Calculated properties

Sc8OsPt2 in C2/m by HSE06 -> computed band gap 0.00 eV
trechmannite (AgAsS<sub>2</sub>) by r2SCAN -> computed band gap 1.70 eV [lab value: AgAsS2 (phase not stated): band gap 2.08 eV (295 K, indirect, polarization perpendicular to crystal axis, indirect absorption edge)]